Within r²SCAN, a neutral Mg vacancy in rock-salt MgS (space group Fm-3m) (Mg-rich) is found to have a defect formation energy of 6.00 eV.